We ran DFT-LDA on Cu2InGaS4 (space group I-4) and found that its energy of mixing from CuInS2 and CuGaS2 in the I-42d structure is 4.164 meV/atom.